DFT results

LiAg2Cl2Br (11-20) in P3m1, 5.8 Å film by GGA-PBEsol -> calculated min. direct gap 2.121 eV